CCSD(T)//ωB97X-D3(BJ) predicts that the gas-phase ion-pair formation e⁻ + TeS2 → TeS⁺ + S⁻ + e⁻ (remark: not checked against measurements; spin-contaminated) has a thermochemical reaction threshold ΔE(0 K) of 9.06 eV.

CCSD(T)//ωB97X-D3(BJ) gives the gas-phase dissociative electron attachment e⁻ + TiCl2(NMe2) → TiCl(NMe2) + Cl⁻ (remark: not checked against measurements) a thermochemical reaction threshold ΔE(0 K) of 1.51 eV.

B2GP-PLYP-D3(BJ)//ωB97X-D3(BJ) predicts that the gas-phase dissociative ionization e⁻ + MoI4 → MoI3⁺ + I + 2 e⁻ (remark: not checked against measurements; includes a large, rough spin-orbit shift) has a thermochemical reaction threshold ΔE(0 K) of 10.58 eV.

r2SCAN-D4//ωB97X-D3(BJ) gives the gas-phase dissociative electron attachment e⁻ + Ti(OMe)3(SMe) → Ti(OMe)3⁻ + SMe (remark: not checked against measurements) a thermochemical reaction threshold ΔE(0 K) of 3.10 eV.